Simulation summary

Task: estimate the r²SCAN result for manganese segregated at the Ru(0001)∥Ta-terminated WC-type TaN(0001) coincidence interface (solute coverage 1 atom per 1.01 nm², 16:13 coincidence cell, 13.9° rotation, TaN strained 2.2% and 2.2%) (remark: this method missed its lab check; an idealized interface, with no sites tried inside the TaN; the host has moments that may be an artifact; the conductor would break within itself first).
Answer: solute-induced change in the work of separation per solute atom in the Rice-Wang model, solute on the Ru side after fracture (negative = embrittling) -0.59 eV and change in work of separation per unit area (solute on the Ru fracture surface) -0.09 J m-2

Q: What does PBEsol ΔSCF on r2SCAN+rVV10 geometries give for an O atom (in OS; bonded to S, and to Al and Ru of the surface) of reacted SOCl2 (split into OS (on Al and Ru) and 2 × Cl (on Al and Ru)) on bare (110) face of RuAl (1.00 nm⁻² coverage) (remark: its lab check passed, but had no case like this; other products may be lower)?
A: The O 1s XPS peak position on a Fermi-referenced binding-energy scale calibrated with one measured line is 530.39 eV.